| formula | space group | theory | formation energy [eV/atom] |
|---|---|---|---|
| Ag$_3$Zn$_4$ | I4/mmm, No. 139 | DFT-r2SCAN | -0.02 |